First-principles data

## marcasite-type copper diselenide, neutral H interstitial, selenium-rich, 24 atoms/cell
DFT (LDA) results
remark: doubtful: it includes the strain energy of another functional's geometry
energy of formation: 0.4 eV

## ferrite (iron), (001) face, 9.9-Å-thick slab
DFT (LDA) results
magnetic moment per atom: 2.4 μ_B/atom

## Ba2FeNbO6 (P4/mmm), Sc substituting for Ba, 1 in 6
DFT-PBEsol results
remark: not the ground state
a: 3.973 Å
cell parameter along the c axis: 8.226 Å
average distance from the impurity site to the 12 nearest atoms: 2.696 Å
atomic volume change ΔΩ/Ω_0: -0.368 %

## ordered Sb2S1.5Te1.5 (Cm, no. 8), nanosheet, 2L
PBE+D3(BJ) results
average nearest-neighbor distance ⟨d_NN⟩: 2.755 Å
thickness t measured between outermost atomic centres: 17.24 Å
mean layer spacing: 9.770 Å

## Cd2 Cl6 Hg1 (C2/m, no. 12)
PBE+D3(BJ) results
calculated lowest direct bandgap: 2.728 eV

## As4 Cd3 Li4 Zn1 (P-43m, no. 215)
rSCAN results
calculated bandgap energy: 0.5 eV

## C2 Hf4 N4 Nb1 Zr1 (Amm2, no. 38)
PET-OMAD-S (machine-learned potential) results
formation energy from the elements: -1.6 eV/atom

## 2H-SnS2 (P-3m1), sheet, 1 layer
optB88-vdW results
E_vac − E_VBM: 6.9 eV
experiment: SnS2 (P-3m1): ionisation energy = 6.54 eV